Calculated properties

Ti5Si3 (space group P63/mcm), He trapped at a vacancy of Ti, the lowest of the inequivalent Ti sites
functional: r2SCAN+rVV10 on rescaled r2SCAN geometries
remark: not checked against measurements
log₁₀(N_vac/N_host) for a trapped He fraction of 0.5 at T = 100 °C: -12.4
log₁₀(N_vac/N_host) for a trapped He fraction of 0.5 at T = 400 °C: -7.2
log₁₀(N_vac/N_host) for a trapped He fraction of 0.5 at T = 800 °C: -4.8